Calculated properties

When orthorhombic Co2MoNb3 (space group #42) is calculated with r2SCAN meta-GGA, the ε1 at 633 nm is -4.5 and the ε″(633 nm) is 36.